Compound, Symmetry, Case, Functional, Remark, Result
"hydroxylated monoclinic HfO2(-111), with 2.3 terminal OH and 2.3 bridging OH per nm²", -, "Zr atom (in C6H18N3Zr; bonded to 3 N, and to 2 O of the surface) of reacted Zr(NMe2)4 (split into C6H18N3Zr (on Hf and O) and C2H7N (with H from the slab, with no bond to the surface)), coverage 0.76 per nm²", HSE06 ΔSCF on r²SCAN+rVV10 geometries, not checked against measurements; other products may be lower; less sure for a transition metal in a compound, core-level Zr 3d5/2 binding-energy shift (relative to Zr bonded to 4 N in gaseous Zr(NMe2)4) 0.56 eV
NH3 on α-cristobalite SiO2(101) with 4.9 OCH3/nm², -, associative (non-dissociative) adsorption at 0.61 nm⁻², RPBE-D3//r²SCAN+rVV10, "not checked against measurements; distant slab atoms move, so it may depend on the cell's size; at best metastable, as a reacted form is lower in r2SCAN+rVV10", adsorption energy E_ads (negative = exothermic) -0.27 eV
a-InGaZnO4 at a low density of 5.53 g/cm³, -, "O atom (neighbours Ga at 1.82 Å (which has 4 O), Zn at 1.99 Å (4 O), In at 2.09 Å (5 O)), melt-quench model no. 3, without defects, 1 eV smearing, energy calibration from the experimental ZnO peak position", LAK with a full core hole on r²SCAN geometries, such values missed their lab check; a learned potential made the glass, O K-edge XANES onset energy at σ = 0.25 Mb 532.24 eV; spectral centroid Ec of the oxygen K-edge absorption in the range 528 to 548 eV 538.44 eV; photon energy of the 1st of 2 absorption maxima at the oxygen K edge 534.8 eV; energy of the 2nd of 2 peaks in the O K-edge XANES 544.3 eV
N out-diffusion at the Al/Ir-terminated IrAl(110) surface, -, "2.0 N/nm², most stable site at 2.15–4.3 Å depth → most stable site at depth ≤ 2.15 Å", r²SCAN+rVV10 + harmonic transition-state theory on rescaled rev-vdW-DF2 geometries and vibrations, "not checked against measurements; a whole plane shifted sideways, so it may depend on the slab's size", base-10 logarithm of the rate constant in s⁻¹ at 200 °C 10.0; base-10 logarithm of the rate constant in s⁻¹ at 300 °C 10.5; base-10 logarithm of the rate constant in s⁻¹ at 400 °C 10.9
"Au/Au(111), single adatom", -, -, r²SCAN+rVV10, -, "nearest-neighbor Au distance at the lowest-energy site 2.68 Å; adatom z coordinate at its ground-state site, with the clean surface's topmost atom at z = 0 1.98 Å; net atomic charge from Bader analysis at the most stable site -0.08 e; size of the adatom's Hirshfeld spin moment at its lowest-energy binding site 0.00 μB; ΔE(hcp − fcc) 0.040 eV"
gas-phase dissociative electron attachment e⁻ + Fe(CO)3(NCMe) → Fe(CO)2(NCMe)⁻ + CO, -, NCMe: acetonitrile, r²SCAN-D4//ωB97X-D3(BJ), not checked against measurements; the double hybrid and the other functionals disagree, "Eth (thermochemical, 0 K) 0.59 eV"
the reaction Co(CO)2* → Co(CO)* + CO* on Si-terminated CoSi2(111), -, -, optB88-vdW//rev-vdW-DF2, the same calculation in rev-vdW-DF2 missed its lab check, energy barrier for the surface reaction from the adsorbed initial state 0.04 eV
alpha-Al2O3, R-3c, "S on O's site, net spin 1 μB at charge +5 and 0 μB at charge +4", hybrid DFT (HSE06), it has rearranged away from the named sites; an unsure charge correction, offset ΔQ of the potential energy curve minima for charge states +5 and +4 2.24 amu^½ Å; largest atomic displacement between the +5 and +4 charge states 0.28 Å
polar orthorhombic (Pca21) ZrO2 with Be on 3.12% of the cation sites and compensating vacancies on 1.56% of the O sites, -, "(111) film at -2% biaxial strain, one quasi-random Zr31BeO63 cell", r²SCAN+rVV10, not checked against measurements, a-axis length 5.227 Å; unit-cell parameter b 5.039 Å; c-axis length 5.029 Å
HfZrO4, P-1, "Ta in an interstitial position, atomically ordered alloy, each species in equilibrium with its pure elemental phase", r²SCAN with HSE06 band edges, a lower state may be missing; an unsure finite-size correction; not checked against measurements, ΔHf (EF = E_VBM + Eg/2) 1.91 eV; favored charge state for the Fermi level at the gap center 4 e
C out-diffusion at the Co/Si-terminated CoSi(100) surface, -, "1.3 C/nm², most stable site at 2.15–4.3 Å depth → most stable site at depth ≤ 2.15 Å", BEEF-vdW on rescaled rev-vdW-DF2 geometries, not checked against measurements, overall activation barrier Ea (not ZPE-corrected) 0.31 eV
HfN, Fm-3m, "vacancy-mediated Li diffusion, Hf-site substitutional–vacancy pair, vacancy also on the Hf site", DFT (r2SCAN), -, Bader charge on Li at the saddle point 0.87 e; m_Li at the TS 0.0 μB; transition-state relaxation volume -0.3 Å3; d_min(Li-N) at the TS 2.00 Å
gaseous Zn(NEtMe), -, name: (ethylmethylamido)zinc, ωB97M-V//ωB97X-D3(BJ), -, Zn 4s character of the excess-electron orbital in the relaxed anion 66 %; N 2p character of the excess-electron orbital in the relaxed anion 12 %; N 2s character of the excess-electron orbital in the relaxed anion 6 %; excess-electron MO fraction outside the free atoms' occupied AO shells (optimized anion) 11 %; excess-electron orbital RMS radius (optimised anion) 2.1 Å
Cl-covered Si(110), -, "reaction AsH3(g) + Cl* → AsH2* + HCl(g) (exchange with a surface group; the two bonds swap partners) at a surface Si atom, 1.25 nm² cell", r²SCAN+rVV10, not checked against measurements; includes the strain of a crowded layer, forward barrier from the adsorbed state 3.31 eV; relative energy of the TS (separated reactants = 0) 3.13 eV
S_Ni at the (110) twin boundary of MnP-type NiSi, -, "substitutional at a Ni site 2.7 Å from the GB plane, one solute per 0.68 nm²", DFT (r2SCAN), not checked against measurements, E_seg vs. substitutional solute in bulk NiSi (E_seg < 0: segregation favored) -0.28 eV
gas-phase reaction Ti(MeCp)(NMe2)3 → Ti(MeCp)(NMe2)2 + NMe2, -, -, CCSD(T)//PBE0-D3(BJ), not checked against measurements, bond dissociation energy at 298 K (as an enthalpy) 298.6 kJ mol⁻¹
reaction Sc(MeCp)3* → Sc(MeCp)2* + (MeCp)* on Al/Sc-terminated Al3Sc(111), -, -, rev-vdW-DF2, "this method missed its lab check; only an estimate, as no saddle converged", energy barrier for the surface reaction from the adsorbed initial state 0.79 eV; TS energy vs. gas-phase reactant -0.84 eV
product adduct in the gas-phase ligand-exchange reaction of WOF4 with SiH2Cl2 to give WOClF3 and SiH2ClF, -, calculated as a singlet, ωB97X-D3(BJ), -, d(W–F) for the bond broken by the reaction 2.47 Å; MBO of the W–F bond that breaks in the reaction 0.12; d(Si–Cl) for the bond broken by the reaction 3.94 Å; MBO of the Si–Cl bond that breaks in the reaction 0.00; W-Cl internuclear distance for the bond formed in going from reactants to products 2.28 Å; Mayer bond order of the W–Cl bond formed in the reaction 1.12
the reaction H2* + O* → OH* + H* on Mo(110), -, -, r²SCAN+rVV10//rev-vdW-DF2, not checked against measurements, reaction energy at infinite separation of the adsorbed species 0.04 eV
NH3* + Cl* → NH2* + HCl* on Al-terminated θ-CuAl2(001), -, -, harmonic transition-state theory on RPBE//rev-vdW-DF2, a lower minimum lies just before the saddle, log10 of the forward reaction rate per site in s⁻¹ at unit coverages and 200 °C -3.9; log10 of the forward reaction rate per site in s⁻¹ at unit coverages and 300 °C -1.0; log10 of the forward reaction rate per site in s⁻¹ at unit coverages and 400 °C 1.0
the aqueous cleavage of the Si-O bond of SiF2-O in the ring SiF2O(SiH2O) (a cluster model of strained SiO2) by HF, -, "3 further explicit waters, etchant at 1 mol/L, associative path", r²SCAN-D4/SMD//B3LYP-D4, "this method missed its lab check; rough, as its top isn't a saddle", Gibbs free energy of activation ΔG‡ at 25 °C for the greatest climb from the reactants or any previously reached minimum 35.1 kJ mol⁻¹; log10 of the pseudo-first-order Eyring rate constant per bond in s⁻¹ at 25 °C and 1 mol/L etchant 6.6
"SiH2Cl2 adsorbed on TiN(111), with a full layer of O in the places of the next N", -, "coverage 1.08 per nm², intact", rev-vdW-DF2, not checked against measurements; an idealized termination, adsorption energy E_ads (negative = exothermic) -0.31 eV
Cu2O(100) with 5.6 bridging OH/nm² (model of native copper oxide), -, "reaction Ru(acac)2(CO)2 → Ru(acac)2(CO)* + CO (Ru(acac)2(CO)2 = bis(acetylacetonato)dicarbonylruthenium), 1.43 nm² periodic slab, gas held at 10 Pa", transition-state theory on optB88-vdW//r²SCAN+rVV10, r2SCAN+rVV10 missed its lab check on sticking probabilities; with estimated vibrations, "log10 of the first-order rate constant for reaction of the adsorbed species, in s⁻¹, at 250 °C -2.9"
single Au adatom at a type-A step edge (square microfacet) of Cu(111), -, -, r²SCAN+rVV10, -, step-foot site energy referenced to the terrace -0.664 eV